DFT results

| formula | case | method | E_B(Ru 3d5/2) (E_F = 0, calibrated to one experimental line) [eV] | XPS chemical shift of Ru 3d5/2 from the substrate component [eV] |
|---|---|---|---|---|
| Ru(0001), with a quarter layer of O in hcp hollows (2×2) | surface Ru atom (bonded to 9 Ru, and to O of the adsorbate; 1.2 Å below the adsorbate-free surface's top heavy atom) beside intact adsorbed HCOOH, coverage 0.99 per nm² | RPBE ΔSCF on r²SCAN+rVV10 geometries | 279.75 | -0.25 |